{"compound": "a-InGaZnO4 at a low density of 5.24 g/cm³", "system": "O atom (neighbours Zn at 2.00 Å (which has 5 O), In at 2.04 Å (5 O), In at 2.05 Å (5 O)), defect-free, quenched sample 2, 1 eV broadening, energy scale calibrated to ZnO's measured peak", "method": "LAK with a full core hole on r2SCAN geometries", "remark": "not checked against measurements; a learned potential made the glass", "oxygen K-edge photoabsorption cross section at peak 1 of 3 [Mb]": 0.90, "peak absorption cross section at the oxygen K edge (2nd peak out of 3) [Mb]": 0.66, "maximum cross-section of the 3rd of 3 peaks in the O K-edge absorption spectrum [Mb]": 0.52}
{"compound": "amorphous indium zinc oxide with an atomic In:Zn ratio of 1:3", "system": "O atom (neighbours Zn at 1.93 Å (which has 4 O), Zn at 1.93 Å (4 O), Zn at 2.05 Å (4 O), In at 2.12 Å (6 O)), defect-free, quenched sample 4, 1 eV broadening, energy scale calibrated to ZnO's measured peak", "method": "LAK with a full core hole on r2SCAN geometries", "remark": "not checked against measurements; a learned potential made the glass", "oxygen K-edge photoabsorption cross section at peak 1 of 3 [Mb]": 0.94, "peak absorption cross section at the oxygen K edge (2nd peak out of 3) [Mb]": 0.85, "maximum cross-section of the 3rd of 3 peaks in the O K-edge absorption spectrum [Mb]": 0.46}
{"compound": "amorphous In-Ga-Zn oxide (In:Ga:Zn = 1:1:2)", "system": "O atom (neighbours Ga at 1.89 Å (which has 4 O), Zn at 1.98 Å (4 O), In at 2.03 Å (4 O)), defect-free, quenched sample 4, 1 eV broadening, energy scale calibrated to ZnO's measured peak", "method": "LAK with a full core hole on r2SCAN geometries", "remark": "not checked against measurements; a learned potential made the glass", "oxygen K-edge photoabsorption cross section at peak 1 of 2 [Mb]": 1.15, "peak absorption cross section at the oxygen K edge (2nd peak out of 2) [Mb]": 0.46}
{"compound": "amorphous indium zinc oxide with an atomic In:Zn ratio of 1:1", "system": "O atom (neighbours Zn at 1.99 Å (which has 3 O), In at 2.08 Å (5 O), In at 2.11 Å (5 O), Zn at 2.42 Å (4 O); 2.39 Å from the defect) at an O vacancy (charge 0; the missing O was bonded to 1 In and 3 Zn; nearest metals Zn at 1.5 Å, Zn at 1.7 Å, Zn at 1.7 Å, Zn at 2.7 Å and In at 3.0 Å), 1 eV broadening, energy scale calibrated to ZnO's measured peak", "method": "r2SCAN with a full core hole", "remark": "not checked against measurements; a learned potential made the glass; it may ionize in a larger cell; includes a lasting rearrangement of the glass", "oxygen K-edge photoabsorption cross section at peak 1 of 2 [Mb]": 0.87, "peak absorption cross section at the oxygen K edge (2nd peak out of 2) [Mb]": 0.51}
{"compound": "amorphous indium gallium zinc oxide with an atomic ratio of In:Ga:Zn = 1:3:2", "system": "O atom (neighbours Ga at 1.85 Å (which has 4 O), Ga at 1.94 Å (4 O), Ga at 1.98 Å (4 O); 2.43 Å from the defect) at an O vacancy (charge +2; the missing O was bonded to 2 In and 1 Ga; nearest metals Ga at 2.0 Å, Ga at 2.4 Å, In at 2.4 Å, In at 3.0 Å and Ga at 3.0 Å), 1 eV broadening, energy scale calibrated to ZnO's measured peak", "method": "LAK with a full core hole on r2SCAN geometries", "remark": "not checked against measurements; a learned potential made the glass; includes a lasting rearrangement of the glass", "oxygen K-edge photoabsorption cross section at peak 1 of 4 [Mb]": 1.19, "peak absorption cross section at the oxygen K edge (2nd peak out of 4) [Mb]": 1.10, "maximum cross-section of the 3rd of 4 peaks in the O K-edge absorption spectrum [Mb]": 0.32, "O K-edge XAS intensity at the top of peak 4 of 4 (as a cross section) [Mb]": 0.32}
{"compound": "amorphous indium gallium zinc oxide with an atomic ratio of In:Ga:Zn = 1:1:4", "system": "O atom (neighbours Ga at 1.82 Å (which has 4 O), Ga at 1.87 Å (4 O), Zn at 2.02 Å (5 O)), defect-free, quenched sample 2, rearranged to a lower form, 1 eV broadening, energy scale calibrated to ZnO's measured peak", "method": "LAK with a full core hole on r2SCAN geometries", "remark": "not checked against measurements; a learned potential made the glass", "oxygen K-edge photoabsorption cross section at peak 1 of 3 [Mb]": 1.05, "peak absorption cross section at the oxygen K edge (2nd peak out of 3) [Mb]": 0.95, "maximum cross-section of the 3rd of 3 peaks in the O K-edge absorption spectrum [Mb]": 0.42}
{"compound": "amorphous indium gallium zinc oxide with an atomic ratio of In:Ga:Zn = 2:2:1", "system": "O atom (neighbours In at 2.02 Å (which has 5 O), In at 2.06 Å (5 O), In at 2.32 Å (6 O)), defect-free, quenched sample 3, 1 eV broadening, energy scale calibrated to ZnO's measured peak", "method": "r2SCAN with a full core hole", "remark": "not checked against measurements; a learned potential made the glass", "oxygen K-edge photoabsorption cross section at peak 1 of 2 [Mb]": 1.04, "peak absorption cross section at the oxygen K edge (2nd peak out of 2) [Mb]": 0.55}
{"compound": "amorphous In-Ga oxide (In:Ga = 1:1)", "system": "O atom (neighbours Ga at 1.80 Å (which has 4 O), Ga at 1.96 Å (5 O), In at 2.05 Å (7 O)), defect-free, quenched sample 1, 1 eV broadening, energy scale calibrated to ZnO's measured peak", "method": "r2SCAN with a full core hole", "remark": "not checked against measurements; a learned potential made the glass", "oxygen K-edge photoabsorption cross section at peak 1 of 3 [Mb]": 1.10, "peak absorption cross section at the oxygen K edge (2nd peak out of 3) [Mb]": 0.67, "maximum cross-section of the 3rd of 3 peaks in the O K-edge absorption spectrum [Mb]": 0.80}
{"compound": "amorphous indium gallium zinc oxide with an atomic ratio of In:Ga:Zn = 10:1:1", "system": "O atom (neighbours Ga at 1.87 Å (which has 5 O), In at 2.09 Å (6 O), In at 2.19 Å (5 O)), defect-free, quenched sample 3, 1 eV broadening, energy scale calibrated to ZnO's measured peak", "method": "r2SCAN with a full core hole", "remark": "not checked against measurements; a learned potential made the glass", "oxygen K-edge photoabsorption cross section at peak 1 of 2 [Mb]": 0.92, "peak absorption cross section at the oxygen K edge (2nd peak out of 2) [Mb]": 0.67}
{"compound": "amorphous indium gallium zinc oxide with an atomic ratio of In:Ga:Zn = 1:3:6", "system": "O atom (neighbours Ga at 1.85 Å (which has 4 O), Ga at 1.96 Å (4 O), Zn at 2.05 Å (4 O), Zn at 2.13 Å (5 O)), defect-free, quenched sample 1, 1 eV broadening, energy scale calibrated to ZnO's measured peak", "method": "r2SCAN with a full core hole", "remark": "not checked against measurements; a learned potential made the glass", "oxygen K-edge photoabsorption cross section at peak 1 of 2 [Mb]": 1.34, "peak absorption cross section at the oxygen K edge (2nd peak out of 2) [Mb]": 0.34}
{"compound": "amorphous indium gallium zinc oxide with an atomic ratio of In:Ga:Zn = 4:2:3", "system": "O atom (neighbours In at 2.16 Å (which has 5 O), In at 2.17 Å (6 O), In at 2.20 Å (6 O), In at 2.26 Å (6 O)), defect-free, quenched sample 2, 1 eV broadening, energy scale calibrated to ZnO's measured peak", "method": "LAK with a full core hole on r2SCAN geometries", "remark": "not checked against measurements; a learned potential made the glass", "oxygen K-edge photoabsorption cross section at peak 1 of 2 [Mb]": 0.93, "peak absorption cross section at the oxygen K edge (2nd peak out of 2) [Mb]": 0.78}
{"compound": "amorphous indium gallium zinc oxide with an atomic ratio of In:Ga:Zn = 3:1:1", "system": "O atom (neighbours Ga at 2.05 Å (which has 5 O), Zn at 2.05 Å (4 O), In at 2.11 Å (5 O), In at 2.12 Å (5 O)), defect-free, quenched sample 3, 1 eV broadening, energy scale calibrated to ZnO's measured peak", "method": "r2SCAN with a full core hole", "remark": "not checked against measurements; a learned potential made the glass", "oxygen K-edge photoabsorption cross section at peak 1 of 3 [Mb]": 0.93, "peak absorption cross section at the oxygen K edge (2nd peak out of 3) [Mb]": 0.95, "maximum cross-section of the 3rd of 3 peaks in the O K-edge absorption spectrum [Mb]": 0.31}
{"compound": "amorphous In-Ga-Zn oxide (In:Ga:Zn = 2:1:1)", "system": "O atom (neighbours Zn at 1.92 Å (which has 4 O), Zn at 2.08 Å (4 O), In at 2.14 Å (5 O), In at 2.15 Å (5 O); 3.33 Å from the defect) at an O vacancy (charge +2; the missing O was bonded to 3 In and 1 Zn; nearest metals Zn at 2.1 Å, In at 2.2 Å, In at 2.8 Å, In at 2.9 Å and Ga at 3.1 Å), 1 eV broadening, energy scale calibrated to ZnO's measured peak", "method": "LAK with a full core hole on r2SCAN geometries", "remark": "not checked against measurements; a learned potential made the glass; includes a lasting rearrangement of the glass", "oxygen K-edge photoabsorption cross section at peak 1 of 4 [Mb]": 0.84, "peak absorption cross section at the oxygen K edge (2nd peak out of 4) [Mb]": 0.74, "maximum cross-section of the 3rd of 4 peaks in the O K-edge absorption spectrum [Mb]": 0.67, "O K-edge XAS intensity at the top of peak 4 of 4 (as a cross section) [Mb]": 0.38}
{"compound": "amorphous indium gallium zinc oxide with an atomic ratio of In:Ga:Zn = 4:1:1", "system": "O atom (neighbours In at 2.05 Å (which has 5 O), In at 2.11 Å (6 O), In at 2.22 Å (6 O)), defect-free, quenched sample 2, 1 eV broadening, energy scale calibrated to ZnO's measured peak", "method": "r2SCAN with half a core hole", "remark": "not checked against measurements; a learned potential made the glass", "oxygen K-edge photoabsorption cross section at peak 1 of 3 [Mb]": 0.94, "peak absorption cross section at the oxygen K edge (2nd peak out of 3) [Mb]": 0.92, "maximum cross-section of the 3rd of 3 peaks in the O K-edge absorption spectrum [Mb]": 0.39}
{"compound": "amorphous indium gallium zinc oxide with an atomic ratio of In:Ga:Zn = 1:2:1", "system": "O atom (neighbours Ga at 1.83 Å (which has 4 O), Zn at 1.89 Å (4 O), In at 2.05 Å (5 O)), defect-free, quenched sample 2, 1 eV broadening, energy scale calibrated to ZnO's measured peak", "method": "r2SCAN with half a core hole", "remark": "not checked against measurements; a learned potential made the glass", "oxygen K-edge photoabsorption cross section at peak 1 of 4 [Mb]": 0.51, "peak absorption cross section at the oxygen K edge (2nd peak out of 4) [Mb]": 0.99, "maximum cross-section of the 3rd of 4 peaks in the O K-edge absorption spectrum [Mb]": 1.05, "O K-edge XAS intensity at the top of peak 4 of 4 (as a cross section) [Mb]": 0.55}
{"compound": "a-In2O3", "system": "O atom (neighbours In at 2.10 Å (which has 5 O), In at 2.12 Å (5 O), In at 2.30 Å (6 O), In at 2.30 Å (6 O)), defect-free, quenched sample 4, 1 eV broadening, energy scale calibrated to ZnO's measured peak", "method": "r2SCAN with a full core hole", "remark": "not checked against measurements; a learned potential made the glass", "oxygen K-edge photoabsorption cross section at peak 1 of 3 [Mb]": 1.21, "peak absorption cross section at the oxygen K edge (2nd peak out of 3) [Mb]": 0.74, "maximum cross-section of the 3rd of 3 peaks in the O K-edge absorption spectrum [Mb]": 0.38}
{"compound": "amorphous indium gallium zinc oxide with an atomic ratio of In:Ga:Zn = 5:1:6", "system": "O atom (neighbours Zn at 1.96 Å (which has 4 O), Zn at 2.06 Å (5 O), Zn at 2.10 Å (5 O), In at 2.15 Å (6 O)), defect-free, quenched sample 1, 1 eV broadening, energy scale calibrated to ZnO's measured peak", "method": "r2SCAN with half a core hole", "remark": "not checked against measurements; a learned potential made the glass", "oxygen K-edge photoabsorption cross section at peak 1 of 3 [Mb]": 0.88, "peak absorption cross section at the oxygen K edge (2nd peak out of 3) [Mb]": 0.98, "maximum cross-section of the 3rd of 3 peaks in the O K-edge absorption spectrum [Mb]": 0.39}
{"compound": "amorphous indium gallium zinc oxide with an atomic ratio of In:Ga:Zn = 2:1:2", "system": "O atom (neighbours Zn at 1.94 Å (which has 4 O), Ga at 1.96 Å (5 O), Zn at 2.03 Å (6 O), Zn at 2.07 Å (5 O)), defect-free, quenched sample 3, 1 eV broadening, energy scale calibrated to ZnO's measured peak", "method": "r2SCAN with a full core hole", "remark": "not checked against measurements; a learned potential made the glass", "oxygen K-edge photoabsorption cross section at peak 1 of 2 [Mb]": 1.31, "peak absorption cross section at the oxygen K edge (2nd peak out of 2) [Mb]": 0.85}
{"compound": "amorphous In-Ga-Zn oxide (In:Ga:Zn = 3:1:2)", "system": "O atom (neighbours Ga at 1.84 Å (which has 4 O), Zn at 1.94 Å (4 O), In at 2.13 Å (6 O)), defect-free, quenched sample 2, 1 eV broadening, energy scale calibrated to ZnO's measured peak", "method": "LAK with a full core hole on r2SCAN geometries", "remark": "not checked against measurements; a learned potential made the glass", "oxygen K-edge photoabsorption cross section at peak 1 of 3 [Mb]": 1.11, "peak absorption cross section at the oxygen K edge (2nd peak out of 3) [Mb]": 0.93, "maximum cross-section of the 3rd of 3 peaks in the O K-edge absorption spectrum [Mb]": 0.57}
{"compound": "amorphous indium gallium zinc oxide with an atomic ratio of In:Ga:Zn = 5:1:3", "system": "mean spectrum of 8 random O atoms, defect-free, quenched sample 2, 1 eV broadening, energy scale calibrated to ZnO's measured peak", "method": "r2SCAN with half a core hole", "remark": "not checked against measurements; a learned potential made the glass", "O K-edge peak absorption cross section (single peak) [Mb]": 1.03}